trigonal Hf2Si3C5 (P3m1, no. 156), neutral silicon-site vacancy (VSi) (site 3 of 3), 30-atom simulation cell
functional: r2SCAN
mean outward relaxation of the nearest neighbours around the defect: 0.282 Å
max. displacement of host atoms: 0.370 Å